Computed values

Within PBE+U, hexagonal Ga9Co2Gd (space group #191) is found to have a net magnetization of 0.65 Bohr magnetons per atom.
RhCu (space group Pmma) was studied in revTPSS, where its net magnetization equals 0.42 Bohr magnetons per atom.
Within RPBE, Co2CuAg (space group P3m1) is found to have a net magnetization of 0.85 Bohr magnetons per atom.
Within DFT (r2SCAN), B2 FeCo (space group #221) is found to have a net magnetization of 2.37 Bohr magnetons per atom. When FeCo (Pm-3m) is measured, the saturation moment per atom is 2.5 μB (ordered CsCl type, 298 K, atomically ordered, approximate value).
Within SCAN, CsCl-type ZnMn is found to have a net magnetization of 0.00 Bohr magnetons per atom.
tetragonal NiCo5Fe4 (space group #123) was studied in DFT (PBEsol), where its net magnetization equals 1.97 Bohr magnetons per atom.
Within WC, hexagonal Cu5Co3Ru2 (space group #187) (+2% biaxial strain in the (10-10) plane) is found to have a net magnetization of 0.38 Bohr magnetons per atom.
TaMo3S5Se3 (space group P3m1) (+3% biaxial strain in the (0001) plane, other dimensions held) was studied in hybrid DFT (HSE06), where its net magnetization equals 0.00 Bohr magnetons per atom.
Within PBE+U, Sr2FeVO6 (space group P4/mmm) (at 16 GPa) is found to have a net magnetization of 0.50 Bohr magnetons per atom.
trigonal NbZr4CrN6 (space group #164) was studied in optB86b-vdW, where its net magnetization equals 0.15 Bohr magnetons per atom.
rhombohedral Fe2BiLaO6 (space group #155) (spins ferromagnetic) was studied in WC, where its net magnetization equals 0.60 Bohr magnetons per atom.
Within PBE+U, Rb2K4Mn2O5 (space group P42/mnm) is found to have a net magnetization of 0.00 Bohr magnetons per atom.
Within DFT (PBE), tetragonal Fe2Ni2N (space group #123) is found to have a net magnetization of 1.23 Bohr magnetons per atom.
Pb2RuNbO6 (space group P4/mmm) (-1% biaxial strain in the (001) plane) was studied in DFT (PBE), where its net magnetization equals 0.11 Bohr magnetons per atom.
rhombohedral MnGeO3 (space group #161) (at 5 GPa) was studied in DFT (r2SCAN) (remark: not the ground state), where its net magnetization equals 1.00 Bohr magnetons per atom.
Within DFT (PBEsol), Nd2NiO4 (space group I4/mmm) (-2% biaxial strain in the (110) plane) is found to have a net magnetization of 0.75 Bohr magnetons per atom.